compound; symmetry; case; functional; formation energy [eV]
AlPS4; C2/m; neutral P interstitial, 48-atom cell, from the pure elements; r2SCAN+D3(BJ); 2.49